{"formula": "a-SiO₂ (4.1 OH/nm²)", "case": "tricarbonyl(trimethylenemethane)ruthenium adsorbed on a full inhibitor layer of benzotriazole (bound by benzotriazole + OH* → C6H4N3* + H2O; 2.1 per nm²), A = 1.45 nm², P = 10 Pa", "xc": "transition-state theory on optB88-vdW//r2SCAN+rVV10", "remark": "not checked against measurements; one patch of a glass that a learned potential made; the slab has a lower form; with estimated vibrations", "log₁₀ of the equilibrium fractional surface coverage of the undissociated molecule at 250 °C, reactions excluded": -4.3}